{"formula": "fluorinated α-Al2O3(1-102) (8.2 nm⁻² terminal F, 8.2 nm⁻² bridging F) with adsorbed CH4", "case": "not dissociated, surface concentration 0.82E14 cm-2", "xc": "r²SCAN+rVV10", "remark": "the surface is metastable, as it has a lower form", "min. nonbonded d(H···F), H in adsorbate, F in surface [Å]": 2.53, "largest-magnitude change in C-H bond length on adsorption (signed) [Å]": 0.001}